{"formula": "PrCd2", "sg": "P6/mmm", "case": "(10-10) surface, 8.8 Å film", "xc": "PBEsol+U+SOC", "average DOS within approximately ±0.2 eV of the Fermi level [states/eV per atom]": 1.436, "maximum atom-resolved spin moment [μ_B]": 2.413, "magnitude of the largest atomic orbital magnetic moment [μ_B]": 0.258}
{"formula": "RuPt2(001)", "sg": "I4/mmm", "case": "11.7 Å thick film", "xc": "HISS", "average DOS within approximately ±0.2 eV of the Fermi level [states/eV per atom]": 0.829}
{"formula": "Ba4SiGe", "sg": "R-3m", "case": "neutral Ba vacancy (next to 3 Ge and 1 Si), 24-atom cell", "xc": "WC", "computed E_gap (HOMO-LUMO) [eV]": 0.000}
{"formula": "USSe", "sg": "Pnma", "xc": "rev-vdW-DF2", "average DOS within approximately ±0.4 eV of the Fermi level [states/eV per atom]": 1.855, "spin polarization near the Fermi level [%]": 91.87, "maximum atom-resolved spin moment [μ_B]": 1.997}